Simulation summary

At the ωB97M-V//PBE0-D3(BJ) level, the gas-phase reaction [AlMe2(NH2)]2 → 2 AlMe2(NH2) (remark: not checked against measurements) shows a dissociation enthalpy ΔH at 298 K of 231.3 kJ/mol, a ΔrG (298 K, 1 bar) of 170 kJ/mol, a ΔrG (500 K, 1 bar) of 129 kJ/mol and a ΔrG (700 K, 1 bar) of 89 kJ/mol.